Simulation summary

| Compound | System | Theory | Remark | Result |
|---|---|---|---|---|
| OH-terminated anatase TiO2(001) (4.7 terminal OH nm⁻²) | B atom (bonded to 3 F, and to O of the surface) of intact adsorbed BF3, θ = 0.78 nm⁻² | PBEsol ΔSCF on r²SCAN+rVV10 geometries | its lab check passed, but had no case like this; the real surface's full reconstruction is left out | B 1s binding energy (referenced to the vacuum level of the adsorbate-free surface, calibrated to one measured line) 199.12 eV |
| bare (100) face of TiN | B atom (bonded to 3 H, and to N and 2 Ti of the surface) of intact adsorbed BH3, θ = 0.86 nm⁻² | r²SCAN ΔSCF on r²SCAN+rVV10 geometries | its lab check passed, but had no case like this | B 1s binding energy (referenced to the Fermi level, calibrated to one measured line) 190.03 eV |
| Si(110) with an overlayer of SiO2 | added B atom (bonded to 2 O at 1.36 Å and 1 Si at 2.07 Å; 1.0 Å into the amorphous SiO2 from the interface) at a Si dangling bond (backed by two O and one Si) with B in place of the Si (charge 0; 1.0 Å into the amorphous SiO2 from the interface) in a stack | HSE06 ΔSCF | atoms' shifts narrowly missed their lab check; one small model of the interface | B 1s peak position in binding energy (zero at the Si VBM, one-point experimental calibration) 191.04 eV |